Computed values

NaAg2AuCl8 [No. 10] by r2SCAN+rVV10 -> electrons per atom (filled shells, Ag 4d) 9.5, band centre from the valence band top (filled shells, Ag 4d) -3.16 eV, electrons per atom (filled shells, Au 5d) 9.0, band centre from the valence band top (filled shells, Au 5d) -4.01 eV, electrons per atom (filled shells, Cl 3p) 5.4, band centre from the valence band top (filled shells, Cl 3p) -2.23 eV
Mg2CdPuO6 [No. 146] by r2SCAN+U -> electrons per atom (filled shells, Cd 4d) 9.9, band centre from the valence band top (filled shells, Cd 4d) -6.83 eV, electrons per atom (filled shells, Pu 6d) 1.6, band centre from the valence band top (filled shells, Pu 6d) -3.93 eV, electrons per atom (filled shells, Pu 5f) 4.7, band centre from the valence band top (filled shells, Pu 5f) -2.02 eV
K3Na2TlF9 [P-3m1] by r2SCAN meta-GGA -> electrons per atom (filled shells, F 2p) 5.7, band centre from the Fermi level (filled shells, F 2p) -1.11 eV
Rb5CuO2Te [No. 123] by r2SCAN+rVV10 -> electrons per atom (filled shells, Te 5s) 1.8, band centre from the valence band top (filled shells, Te 5s) -9.97 eV, electrons per atom (filled shells, Te 5p) 5.3, band centre from the valence band top (filled shells, Te 5p) -1.63 eV
CaMgBe2H8 [No. 147] by r2SCAN meta-GGA -> electrons per atom (filled shells, H 1s) 1.3, band centre from the valence band top (filled shells, H 1s) -2.35 eV
PtZnGa [No. 129] by r2SCAN meta-GGA -> electrons per atom (filled shells, Pt 5d) 9.2, band centre from the Fermi level (filled shells, Pt 5d) -3.79 eV, electrons per atom (filled shells, Zn 3d) 10, band centre from the Fermi level (filled shells, Zn 3d) -7.25 eV, electrons per atom (filled shells, Ga 4s) 1.2, band centre from the Fermi level (filled shells, Ga 4s) -6.82 eV
Np2O2Cl4F [C2/m] by r2SCAN+U -> electrons per atom (filled shells, Np 6d) 1.5, band centre from the valence band top (filled shells, Np 6d) -3.25 eV, electrons per atom (filled shells, Np 5f) 3.7, band centre from the valence band top (filled shells, Np 5f) -1.28 eV, electrons per atom (filled shells, O 2p) 4.3, band centre from the valence band top (filled shells, O 2p) -3.24 eV
IrNb3(PO4)6 [No. 146] by r2SCAN meta-GGA -> electrons per atom (filled shells, Ir 5d) 7.0, band centre from the valence band top (filled shells, Ir 5d) -1.84 eV, electrons per atom (filled shells, Nb 4d) 2.5, band centre from the valence band top (filled shells, Nb 4d) -6.76 eV, electrons per atom (filled shells, P 3p) 1.0, band centre from the valence band top (filled shells, P 3p) -7.37 eV
Cs3BSe3O12 [P21/c] by r2SCAN meta-GGA -> electrons per atom (filled shells, Cs 5p) 6.0, band centre from the valence band top (filled shells, Cs 5p) -5.55 eV, electrons per atom (filled shells, B 2p) 1.0, band centre from the valence band top (filled shells, B 2p) -6.54 eV, electrons per atom (filled shells, Se 4p) 1.5, band centre from the valence band top (filled shells, Se 4p) -5.31 eV
orthorhombic MnFeP by r2SCAN meta-GGA -> electrons per atom (filled shells, Mn 3d) 5.7, band centre from the Fermi level (filled shells, Mn 3d) -2.73 eV, electrons per atom (filled shells, Fe 3d) 7.1, band centre from the Fermi level (filled shells, Fe 3d) -1.99 eV, electrons per atom (filled shells, P 3p) 3.8, band centre from the Fermi level (filled shells, P 3p) -5.45 eV
NaIn2VF6 [No. 166] by r2SCAN+U -> electrons per atom (filled shells, In 5s) 1.8, band centre from the valence band top (filled shells, In 5s) -1.93 eV, electrons per atom (filled shells, In 5p) 0.4, band centre from the valence band top (filled shells, In 5p) -4.70 eV, electrons per atom (filled shells, V 3d) 2.9, band centre from the valence band top (filled shells, V 3d) -2.44 eV
Ag2(SH)Cl [No. 99] by r2SCAN+rVV10 -> electrons per atom (filled shells, Cl 3p) 5.7, band centre from the valence band top (filled shells, Cl 3p) -2.80 eV
Ag3NbS4 [Pmn21] by r2SCAN meta-GGA -> electrons per atom (filled shells, Ag 4d) 9.8, band centre from the valence band top (filled shells, Ag 4d) -3.27 eV, electrons per atom (filled shells, Nb 4d) 3.8, electrons per atom (filled shells, S 3p) 4.7, band centre from the valence band top (filled shells, S 3p) -3.09 eV
Sc2VFe5B2 [P4/mbm] by r2SCAN meta-GGA -> electrons per atom (filled shells, B 2p) 2.8, band centre from the Fermi level (filled shells, B 2p) -3.73 eV
Ba3Pd3Sn [No. 63] by r2SCAN meta-GGA -> electrons per atom (filled shells, Ba 5p) 6.0, band centre from the Fermi level (filled shells, Ba 5p) -13.96 eV, electrons per atom (filled shells, Pd 4d) 9.6, band centre from the Fermi level (filled shells, Pd 4d) -2.66 eV, electrons per atom (filled shells, Sn 5s) 1.6, band centre from the Fermi level (filled shells, Sn 5s) -7.17 eV
AgTeSe2 [No. 123] by r2SCAN+rVV10 -> electrons per atom (filled shells, Se 4p) 4.5, band centre from the Fermi level (filled shells, Se 4p) -3.38 eV
CaMnSe2 [R-3m] by r2SCAN meta-GGA -> electrons per atom (filled shells, Mn 3d) 5.3, band centre from the valence band top (filled shells, Mn 3d) -2.83 eV, electrons per atom (filled shells, Se 4p) 5.3, band centre from the valence band top (filled shells, Se 4p) -2.36 eV
Ba5Er2Al2ZrO13 [P63/mmc] by r2SCAN meta-GGA -> electrons per atom (filled shells, Zr 4d) 1.9, band centre from the valence band top (filled shells, Zr 4d) -2.44 eV, electrons per atom (filled shells, O 2p) 5.2, band centre from the valence band top (filled shells, O 2p) -1.57 eV
GaSnO2 [No. 166] by r2SCAN meta-GGA -> electrons per atom (filled shells, Ga 4s) 0.5, band centre from the Fermi level (filled shells, Ga 4s) -7.89 eV, electrons per atom (filled shells, Ga 4p) 0.7, band centre from the Fermi level (filled shells, Ga 4p) -5.76 eV, electrons per atom (filled shells, Sn 5s) 1.4, band centre from the Fermi level (filled shells, Sn 5s) -6.73 eV
C6H22B10Ge2 [No. 13] by r2SCAN+rVV10 -> electrons per atom (filled shells, C 2p) 3.4, band centre from the valence band top (filled shells, C 2p) -3.76 eV, electrons per atom (filled shells, H 1s) 0.8, band centre from the valence band top (filled shells, H 1s) -4.00 eV
BaRhSn [P21/c] by r2SCAN meta-GGA -> electrons per atom (filled shells, Ba 5p) 6.0, band centre from the Fermi level (filled shells, Ba 5p) -13.64 eV, electrons per atom (filled shells, Rh 4d) 8.7, band centre from the Fermi level (filled shells, Rh 4d) -1.92 eV, electrons per atom (filled shells, Sn 5s) 1.6, band centre from the Fermi level (filled shells, Sn 5s) -7.34 eV
KY(CO3)2 [No. 15] by r2SCAN meta-GGA -> electrons per atom (filled shells, O 2p) 4.8, band centre from the valence band top (filled shells, O 2p) -3.10 eV
Zr2Ni2Zn [No. 127] by r2SCAN meta-GGA -> electrons per atom (filled shells, Zr 4d) 3.3, band centre from the Fermi level (filled shells, Zr 4d) -2.30 eV, electrons per atom (filled shells, Ni 3d) 8.8, band centre from the Fermi level (filled shells, Ni 3d) -2.35 eV, electrons per atom (filled shells, Zn 3d) 9.9, band centre from the Fermi level (filled shells, Zn 3d) -7.05 eV
Zr2FeRh [P4/mmm] by r2SCAN meta-GGA -> electrons per atom (filled shells, Zr 4d) 3.0, band centre from the Fermi level (filled shells, Zr 4d) -2.54 eV, electrons per atom (filled shells, Fe 3d) 6.9, band centre from the Fermi level (filled shells, Fe 3d) -1.76 eV, electrons per atom (filled shells, Rh 4d) 8.3, band centre from the Fermi level (filled shells, Rh 4d) -3.32 eV